First-principles data

## cubic LiVF6 (space group Fm-3m)
RPA@r2SCAN results
energy of formation: -2.77 eV per atom

## monoclinic Ga5AsSb4 (space group Cm)
hybrid DFT (HSE06) results
energy of formation: -0.28 eV per atom

## cubic hafnium monosilicide (HfSi) (space group Fm-3m)
DFT-PBEsol results
energy of formation: -0.60 eV per atom
experimental value: HfSi (Pnma): formation enthalpy -34 kcal/mol (298 K, listed as formation energy)

## trigonal AlPbP (space group P3m1)
PET-OMat-S (machine-learned potential) results
energy of formation: -0.23 eV per atom